Calculated properties

According to r2SCAN, a Zn atom (bonded to 4 O; 3.55 Å from the defect) at interstitial H (charge +1; as a hydroxyl; nearest metals Zn at 2.4 Å, Zn at 2.5 Å, Zn at 2.6 Å, In at 2.7 Å and Zn at 2.9 Å) in InGaZnO₄ (amorphous) (remark: such values missed their lab check; a learned potential made the glass; includes a lasting rearrangement of the glass) has a quadrupole coupling C_Q of ⁶⁷Zn of -10.7 MHz and a field-gradient asymmetry η of 0.86.